compound, space group, case, theory, remark, result
FrMnBr3, P6_3/mmc, -, r2SCAN+rVV10, not the ground state, magnetic moment 1.00 μB/atom
Sc3BC3, -, "(110) film, about 12 Å thick (on the ordered crystal's own axes), with Hf for the outermost Sc", HSEsol+SOC, -, WF 3.63 eV
Pt2Co3Ru3Al8, I4/mmm, -, DFT-PBEsol, -, average DOS within approximately ±0.4 eV of the Fermi level 0.299 states/eV per atom; ΔH_mix relative to PtCo3Al4 (P4/mmm) and PtRu3Al4 (P4/mmm) -13.81 meV/atom
Au3TaSe4, P-43m, "neutral Se on the Au site, supercell of 32 atoms", DFT (r2SCAN), -, calculated max. energy gap near EF 0.209 eV; calculated occupied-unoccupied gap 0.000 eV
IrCo2Al, -, "thin film exposing the (110) face, around 7 angstroms thick, outermost aluminum swapped out for silver", DFT-PBEsol, -, WF 5.03 eV
(100) Li2BaAs2 surface, I4/mmm, 13.5 Å thick, DFT-PBEsol, -, ionisation energy 2.95 eV
SrLaScSnO6, R3, -, hybrid DFT (HSE06), doubtful: the cell and its end members may not have kept one structure, ΔH_mix relative to SrLa2SnO6 (R3) and SrSc2SnO6 (R3) -82.76 meV/atom
AgIBr2, C2/m, -, r2SCAN+D4, -, E_form -0.47 eV per atom
Sr2GeTe4, Ama2, "Sb dopant on a Te site (site 3 of 3), 1 of 16 replaced", DFT (r2SCAN), -, substitutional energy 1.81 eV
ordered Sn0.5Ge0.5, Cm, "neutral Ge vacancy defect (next to 2 Ge and 2 Sn), Sn-rich case, periodic cell with 36 atoms", MACE-MPA-0 (machine-learned potential), -, defect formation enthalpy ΔHf 0.80 eV
Ga5As4Sb, I-4m2, "(100) surface, 6.1 Å film", r2SCAN+D3(BJ), doubtful: it includes the strain energy of another functional's geometry, surface energy 0.84 J/m^2
MgLa3Al2, P4/mmm, "Ni dopant on an Al site, 1 of 8 replaced", HISS, -, average DOS within approximately ±0.4 eV of the Fermi level 0.553 states/eV per atom